{"formula": "In₃S₄", "sg": "C2/m", "xc": "r2SCAN", "formation energy from the elements [eV per atom]": -0.69}